Computed values

crystal, symmetry, functional, result
AuZr3, P4/mmm, WC, density of states N(E) averaged over approximately E_F ± 0.2 eV 0.765 states/eV per atom; average v_F 2.849 10⁵ m/s; free-carrier plasma energy averaged over all directions 3.291 eV; unscreened plasma energy in the basal plane 3.507 eV; intraband plasma frequency ω_p (E ∥ c) 2.810 eV; direction-averaged ρλ 18.83 10⁻¹⁶ Ω m²
WNb4, P-1, DFT-HSE06, density of states N(E) averaged over approximately E_F ± 0.4 eV 0.958 states/eV per atom